carbon-doped oxide (SiCOH) with one CH3 for every three Si (amorphous Si30C10O55H30 model), one H2O molecule, most stable site in a single supercell, center 2.68 Å from the nearest unperturbed host atom, shortest guest–host distance d(H–O) = 2.14 Å, static by r2SCAN+rVV10 (remark: the glass is a bond-switching model) -> highest harmonic frequency from the guest-only partial Hessian 3820 cm-1, harmonic vibrational frequency of the guest's 2nd highest mode with the glass atoms frozen 3720 cm-1, harmonic vibrational frequency of the guest's 3rd highest mode with the glass atoms frozen 1620 cm-1, 4th highest harmonic frequency of the guest (host atoms fixed) 440 cm-1, 5th highest harmonic frequency of the guest (host atoms fixed) 310 cm-1, 6th highest harmonic frequency of the guest (host atoms fixed) 270 cm-1
second intermediate of In-N bond breaking in the aqueous etching of InN by H3PO4 (modeled with the In(OH)2(H2O)-NHIn(OH)2(H2O) cluster), 3 further explicit waters, etchant at 1 mol/L, a path on which the metal first binds the new group; at this point: with the bond whole and a new group other than water on the metal by ωB97M-V/SMD//B3LYP-D4 -> In(central)–N(leaving) Wiberg index 0.43, partial charge on the central In from IAO population analysis 1.55 e, intrinsic atomic orbital (IAO) charge of the departing nitrogen -1.00 e
bare α-Al2O3(0001), ligand transfer O* + NbF5 → O-NbF4* + F*, which hands F to a top Al atom (originally bonded to 3 O), 1.37 nm² cell by HSE06-D3(BJ)//r2SCAN+rVV10 (remark: not checked against measurements; a higher saddle may lie on the way) -> Ea from the adsorbed state 0.10 eV, energy of the TS referenced to the separated reactants -4.24 eV, reverse activation energy 0.16 eV, Ea,overall (largest rise from any state to a later one) 0.10 eV
AlMe2Cl adsorbed on hydroxylated wurtzite ZnO(0001), with 5.6 bridging OH per nm², molecularly adsorbed at 0.92 per nm² by RPA@PBEsol//r2SCAN+rVV10 (remark: not checked against measurements; the slab has an unscreened polarization field; counts from the monomer, though the vapour can be largely dimers; at best metastable, as a reacted form is lower in r2SCAN+rVV10; a bond of the surface opens) -> adsorption energy, defined as E(adsorbate/surface) − E(surface) − E(free adsorbate) -2.86 eV
the reaction CHCHCHCCCHO* → CHCHCHCCCO* + H* on Ru(10-11) by optB88-vdW//rev-vdW-DF2 (remark: the same calculation in rev-vdW-DF2 missed its lab check) -> barrier height from the adsorbed reactant to the transition state 1.11 eV
rutile SnO2 [P42/mnm], vacancy of O next to a vacancy of Sn, in its lowest form at each charge by HSE06 (remark: not checked against measurements) -> lowest principal value of the elastic dipole tensor for q = -2, EF = E_VBM (positive = expansive) 3.6 eV, middle eigenvalue of the elastic dipole tensor, charge state -2, EF at the valence band maximum (positive for lattice expansion) 5.9 eV, largest principal elastic dipole component, q = -2, Fermi level referenced to and set at the VBM (positive sign for lattice dilation) 16.3 eV
In2O3 in the Ia-3 structure with 2.08% substitution of O by F (9.5×10²⁰ cm⁻³), neutral dopants on a regular lattice, r2SCAN cell of the dopant-free crystal, SOC off by TASK on r2SCAN geometries (remark: not checked against measurements) -> shift of the valence band maximum on doping, referenced to the host atomic cores -0.029 eV, valence-band-edge spectral weight after doping 97 %, F character of the VBM 0.0 %, conduction-band shift ΔEc relative to the undoped crystal, aligned at the host cores -0.108 eV, retained spectral weight at the conduction band minimum (CBM) 99 %, F character of the CBM 0.4 %
zinc-blende gallium arsenide [F-43m], O_As–Cu_Ga pair, lowest-energy configuration for each charge state by DD-r2SCAN -> lowest principal value of the elastic dipole tensor for q = -1, EF = E_VBM (positive = expansive) -12.0 eV, middle eigenvalue of the elastic dipole tensor, charge state -1, EF at the valence band maximum (positive for lattice expansion) -12.0 eV, largest principal elastic dipole component, q = -1, Fermi level referenced to and set at the VBM (positive sign for lattice dilation) -4.8 eV
adsorbed SiCl4 on Si-terminated NiSi2(111) by optB88-vdW//rev-vdW-DF2 (remark: the same calculation in rev-vdW-DF2 missed its lab check) -> energy of adsorption (negative = exothermic) -0.52 eV, E_form (ref. HCl(g), SiH4(g), H2(g)) -3.77 eV
gas-phase ion-pair formation e⁻ + B(vinyl)Cl2 → B(vinyl)Cl⁺ + Cl⁻ + e⁻ by ωB97M-V//ωB97X-D3(BJ) (remark: not checked against measurements) -> thermodynamic threshold energy at 0 K 8.23 eV
gas-phase dissociation HfH(iPr)3 → Hf(iPr)3 + H by ωB97M-V//ωB97X-D3(BJ) (remark: not checked against measurements) -> bond cleavage energy at 0 K 3.66 eV
gaseous GeH2I⁻, singlet, anion of: iodogermyl radical by ωB97X-D3(BJ) -> vibrational wavenumber in the harmonic approximation (mode 1 out of 6, lowest first) 184 cm-1, vibrational wavenumber in the harmonic approximation (mode 2 out of 6, lowest first) 594 cm-1, vibrational wavenumber in the harmonic approximation (mode 3 out of 6, lowest first) 624 cm-1, vibrational wavenumber in the harmonic approximation (mode 4 out of 6, lowest first) 915 cm-1, vibrational wavenumber in the harmonic approximation (mode 5 out of 6, lowest first) 1847 cm-1, vibrational wavenumber in the harmonic approximation (mode 6 out of 6, lowest first) 1850 cm-1
Σ33 (225)[1-10] symmetric tilt grain boundary in bcc Mo by PBEsol + Landauer transport (remark: the same calculation in r2SCAN missed its lab check) -> resistance–area product (RA) 0.716 fΩ m², mean probability of electron backscattering at the interface 47.2 %, area-normalized Landauer conductance 0.6602 ×10¹⁵ S/m²
the 180° domain wall on (31-40) in wurtzite BeO, an IDB* with a kink every 3½ cells, whose step moves those kinks, at +2% biaxial strain across the polar axis by HSE06 on r2SCAN+rVV10 geometries (remark: not checked against measurements) -> domain wall formation energy per unit area 209 mJ/m², areal energy barrier for rigid domain-wall motion by one step 128.7 mJ/m²
zinc-blende silicon carbide, Cu_Si defect, lowest-energy configuration for each charge state by HSE06 (remark: not checked against measurements) -> relaxation volume in charge state 0 3.4 Å3, biaxial strain coefficient of the formation energy, (001) plane, tensile strain positive, charge state q = 0 -65 meV/%, strain coefficient of the formation energy for uniaxial stress along [110], tension positive, charge state q = 0 -34 meV/%
monoclinic zirconium dioxide, Cu_Zr defect, charge 0, spin 1/2, about C1 symmetry, nucleus: O with 3 Zr at 2.07 to 2.18 Å, 2.67 Å from the atom with the most spin by HSE06 -> isotropic hyperfine parameter a for ¹⁷O -5.74 MHz, ¹⁷O anisotropic hfi parameter (A∥ − a)/2 -5.10 MHz, e²qQ/h for ¹⁷O 1.06 MHz, asymmetry of the EFG tensor 0.72, local spin population from Voronoi analysis 0.027 electrons, spin-up minus spin-down s occupation in the atom's PAW sphere 0.001 electrons
gaseous C2F5CN, name: pentafluoropropionitrile by PBE0-D3(BJ)//ωB97X-D3(BJ) (remark: not checked against measurements; DFT may falsely share the charge between the ion's pieces) -> adiabatic ionization energy (the cation is much stretched) 12.01 eV
Ce-alloyed polar Pca2₁ HfO2 with Ce on 6.25% of cation sites, (111) film, -2% biaxial strain, one Hf30Ce2O64 SQS by r2SCAN+rVV10 (remark: not checked against measurements) -> mean static relative permittivity at constant strain 21.2, low-frequency dielectric constant along the growth direction at constant strain 22.6, ⟨ε∞⟩ 4.89, static dielectric constant for E ∥ a (long axis), clamped cell 18.8, static dielectric constant along b at fixed strain 22.5, εc at fixed strain (static, polar axis) 22.3
CHCN(a) → CH(a) + CN(a), TiN(100), N/Ti termination by harmonic transition-state theory on rev-vdW-DF2 (remark: this method missed its lab check on barriers) -> 200 °C forward rate constant, log10(k/s⁻¹) -8.7, 300 °C forward rate constant, log10(k/s⁻¹) -4.9, 400 °C forward rate constant, log10(k/s⁻¹) -2.1, log10 kb (s⁻¹ per site, unit coverages) at 300 °C 4.6
adsorbate-free β-Ga2O3(010), surface O atom (bonded to H and 2 Ga; 0.1 Å below the adsorbate-free surface's top heavy atom) beside reacted EtSH (split into C2H5S (on Ga) and H (on O)), surface concentration Γ = 0.73 nm⁻² by PBEsol ΔSCF on r2SCAN+rVV10 geometries (remark: its lab check passed, but had no case like this; the surface is metastable, as it has a lower form; other products may be lower) -> O 1s binding energy (referenced to the vacuum level of the adsorbate-free surface, calibrated to one measured line) 538.40 eV, O 1s core-level shift with respect to the substrate line 1.98 eV
amorphous In-Ga-Zn oxide (In:Ga:Zn = 3:1:1), O atom (bonded to 3 In; 2.59 Å from the defect) at an O vacancy (charge +2; the missing O was bonded to 2 In and 2 Zn; nearest metals In at 2.0 Å, Zn at 2.3 Å, Zn at 2.3 Å, In at 3.0 Å and Zn at 3.4 Å) by r2SCAN (remark: not checked against measurements; a learned potential made the glass; includes a lasting rearrangement of the glass; without the cell's charged background, about 0.2 eV higher per unit of positive charge; with the core hole its sign may differ) -> initial-state O 1s binding energy relative to the average for oxygen in the defect-free film -0.17 eV, initial-state O 1s core-level binding energy shift relative to the same atom in the defect-free structure 0.36 eV
fcc lanthanum [Fm-3m], crystal structure from r2SCAN by LAK + Boltzmann transport with a constant mean free path (remark: not checked against measurements; the structure isn't fully relaxed; the lattice has imaginary phonons at 295 K in one or more functionals) -> transverse orbital magnetoresistance Δρ/ρ at Bλ = 100 T nm (averaged over three axes) 1.1 %, transverse orbital magnetoresistance Δρ/ρ at Bλ = 1000 T nm (averaged over three axes) 33 %, orbital Δρ/ρ (B ∥ I, three-axis average, Bℓ = 100 T nm) 0.77 %, orbital Δρ/ρ (B ∥ I, three-axis average, Bℓ = 1000 T nm) 19 %
wurtzite-structure AlN with 6.25% cation-site occupancy by hafnium and 2.08% charge-compensating metal-site vacancies, (0001) film, +2% biaxial strain, one Al44Hf3N48 SQS by r2SCAN (remark: the same calculation in r2SCAN+rVV10 missed its lab check) -> electromechanical coupling coefficient k_t² 15.5 %
α-quartz silica, O_i–O_i pair, charge 0, spin 1, about C1 symmetry, nucleus: O with 1 O at 1.20 Å, part of the defect, 1.2 Å from the atom with the most spin by r2SCAN on HSE06 geometries (remark: in a test radical the isotropic part was over 25% off the all-electron value) -> isotropic hyperfine parameter a for ¹⁷O -49.5 MHz, ¹⁷O anisotropic hfi parameter (A∥ − a)/2 43.6 MHz
In-Ga-Zn oxide (amorphous, 2:1:1 metal atomic ratio), O atom (bonded to 3 In and 1 Ga at 1.93 to 2.26 Å), sample 6, generated by quenching, no defect introduced by LAK on r2SCAN geometries (remark: such values missed their lab check; a learned potential made the glass) -> ¹⁷O NMR quadrupolar coupling parameter C_Q 1.64 MHz
bare Si(100), with buckled dimers (p(2×2)), etch step NF3(g) → F (on 1 Si) + NF2 (on 1 Si) (NF3 breaking its N-F bond), 1.18 nm² cell by transition-state theory on RPBE//r2SCAN+rVV10 (remark: not checked against measurements) -> log10 of the rate per empty site in s⁻¹ for gas-phase reactant at 1 Torr crossing the barrier at 25 °C -5.4, log10 of the rate per empty site in s⁻¹ for gas-phase reactant at 1 Torr crossing the barrier at 250 °C -2.3, log10 of the rate per empty site in s⁻¹ for gas-phase reactant at 1 Torr crossing the barrier at 600 °C -0.4
SnO2 (tetragonal, P42/mnm) with 4.17% Sb occupancy of the Sn site (1.1×10²¹ cm⁻³), neutral dopants on a regular lattice, r2SCAN cell of the dopant-free crystal, SOC off by LAK on r2SCAN geometries (remark: not checked against measurements; the Fermi level is uncertain) -> Fermi energy EF above the conduction-band minimum (CBM) 1.241 eV
Hf0.5Zr0.5O2:Ca (Pca2₁, 3.12% cation-site substitution, 1.56% of O sites vacant for charge balance), stress-free, one Zr16Hf15CaO63 SQS, monodomain, 1 = long axis, 3 = polarization direction with fluorite as the nonpolar reference by PBEsol (remark: not checked against measurements) -> elastic constant C11 363 GPa, elastic constant C22 373 GPa, elastic constant C33 370 GPa, elastic constant C23 127 GPa, elastic constant C13 117 GPa, elastic constant C12 147 GPa
isolated system of one neutral iridium atom and one neutral mercury atom, state: lowest found, energy reference: free atoms by scalar-relativistic LDA (remark: not checked against measurements; lacks spin-orbit coupling, which matters here) -> potential energy of interaction with the atoms 2 Å apart 2.029 eV, potential energy of interaction with the atoms 2.2 Å apart -0.367 eV, potential energy of interaction with the atoms 2.4 Å apart -1.074 eV, potential energy of interaction with the atoms 2.6 Å apart -1.232 eV
a-InGaZnO4 (low density, 4.75 g/cc), O atom (bonded to 2 In and 1 Ga; to 1 In, 1 Ga and 1 Zn without the defect; 3.63 Å from the defect) at an O vacancy (charge +2; the missing O was bonded to 2 In and 1 Ga; nearest metals Ga at 2.0 Å, In at 2.4 Å, Zn at 2.8 Å, Ga at 2.8 Å and In at 2.8 Å) by HSE06 on r2SCAN geometries (remark: such values missed their lab check; a learned potential made the glass; includes a lasting rearrangement of the glass) -> ¹⁷O NMR quadrupolar coupling parameter C_Q 5.18 MHz
Ca4 Pd4 Si3 [C2/c], r2SCAN-optimized geometry with lattice parameters b < c < a by r2SCAN+SOC + Boltzmann transport with a constant mean free path (remark: the same calculation in r2SCAN missed its lab check) -> ordinary Hall coefficient R0 in the weak-field limit at 295 K, averaged over directions (negative for electron-like carriers) 2.73 ×10⁻¹⁰ m³/C
SiBr3I_ads → SiBr3_ads + I_ads on silicon-terminated TiSi2(111) with the C54 structure by harmonic transition-state theory on RPBE//rev-vdW-DF2 (remark: the reactant is unbound in this method, so this means little) -> 200 °C forward rate constant, log10(k/s⁻¹) 9.7, 300 °C forward rate constant, log10(k/s⁻¹) 10.2, 400 °C forward rate constant, log10(k/s⁻¹) 10.6